Simulation summary

formula; space group; system; theory; remark; result
orthorhombic ordered Sr₀.₅Ca₀.₅PdO₃; Amm2; -; SG4; -; mean electron effective mass 1.08 electron masses
tetragonal RbK₂H₂F; I4/mmm; neutral F monovacancy (V_F), 30-atom supercell, referenced to the pure elements; GGA-PBEsol; -; formation energy 6.07 eV
Sr2Ca2Mg; I4/mmm; (110) surface, 11.7 Å film; r²SCAN; -; work function 2.74 eV
tetragonal MgAg₂TiSe₄; I4̄; neutral Ti-on-Mg antisite defect (Ti_Mg), 32-atom host supercell; r²SCAN; -; "net spin moment of the cell 2 μB; largest spin moment on one atom 1.345 μB"
CuAu-ordered CuInS₂; P4̄m2; Zn replacing In (Zn_In), 1 of 8 replaced; PET-OMAD-S (machine-learned potential); -; substitution energy -0.24 eV
Ca5SbP2; I4/mcm; neutral Ca vacancy (3-fold site), 32-atom cell; vdW-DF3-opt2; -; density of states within about 0.4 eV of the Fermi level 0.234 states/eV per atom
tetragonal BaMnRuP₂; I4̄m2; (1 0 0) face, 3.9 Å thick film; rMS-RPBEl; -; net magnetic moment 0.74 μB per atom
tetragonal BeCd₃Te₄; I4̄2m; -; PBE0; -; volume 31.4 Å³ per atom
La9In3O2; P-3m1; Sc substituting for In (site 2 of 2), 1 in 6; r²SCAN+SOC; doubtful: it includes the strain energy of another functional's geometry; substitution energy 1.93 eV
orthorhombic La₂Rh₄AgSn₃; C222; As replacing Sn (As_Sn) (8-fold site), 1 of 9 replaced; r²SCAN; -; density of states within about 0.4 eV of the Fermi level 0.582 states/eV per atom
SrMgPd; Pnma; (100) surface, 11.3 Å film; optB88-vdW; -; density of states within about 0.2 eV of the Fermi level 0.509 states/eV per atom
monoclinic MgAgInSe₂S; Cm; -; r²SCAN; -; mean electron effective mass 0.15 electron masses